Simulation summary

Task: estimate the r2SCAN+U result for Lu2V2O7 (#2).
Answer: ρ_calc 6.10 g/cm^3 and ΔE vs. competing phases 58 meV/atom

Q: What does r2SCAN give for SrHgO2 (#166)?
A: The ρ_calc is 6.58 g/cm^3, the ΔE vs. competing phases is -161 meV/atom and the cohesive energy of the solid is 3.84 eV atom⁻¹.

In experiments on NbH2 (Fm-3m), the cohesive energy is 4.13 eV per atom.
Task: estimate the r2SCAN result for fluorite-type NbH2 (Fm-3m).
Answer: ρ_calc 6.71 g/cm^3, cohesive energy of the solid 3.97 eV atom⁻¹ and electronic density of states at the Fermi level N(E_F) 0.311 per eV per atom

Task: estimate the the RPA on formation and cohesion (on r2SCAN's orbitals) result for Ru2FeSi (#225).
Answer: RPA atomization energy per atom 5.85 eV atom⁻¹ and energy of formation from the elements within the RPA -0.395 eV atom⁻¹

Q: What does r2SCAN give for In4GeS4 (#205)?
A: The total magnetic moment per atom is 0.00 μB/atom.

Task: estimate the derived from the RPA on the spins' coupling (on r2SCAN+U's orbitals) result for FeAl2O4 (iron aluminate) (#141).
Answer: E_FM − E_AFM for the lowest antiparallel configuration (RPA) 12 meV per magnetic atom

Task: estimate the r2SCAN result for RbNaS (#129).
Answer: S release energy relative to solid S 3.84 eV per S atom and first-step mass loss due to S release 22.8 %

Q: What does r2SCAN give for Cs2LiGaF6 (P-3m1)?
A: The ΔH_f is -3.08 eV atom⁻¹.

Experiment gives SrF2 (Fm-3m) a bulk modulus of 70.09 GPa (fluorite, 298 K, isothermal, ultrasonic pulse).
Task: estimate the r2SCAN result for cubic SrF2 (Fm-3m).
Answer: bulk modulus B_0 74 GPa

Task: estimate the HSE06 result for Sr2TeF2 (#139).
Answer: calculated electronic band gap 3.17 eV

Task: estimate the r2SCAN result for the (11-2) surface of CaPd3P2 (C2/m).
Answer: E_surf 1.01 J m⁻²

Task: estimate the G0W0 from r2SCAN, with r2SCAN's spin-orbit correction result for Cs2MoS4 (cesium tetrathiomolybdate) (#62) (light: 405, lifetime: 1, gap: G0W0, bands: semilocal).
Answer: calculated cell absorber E_g 3.36 eV